According to GGA-PBEsol, CdSiS3 (space group R-3, #148) has a mean electronic relative permittivity of 8.990 and a long-wavelength refractive index (mean over directions) of 2.998.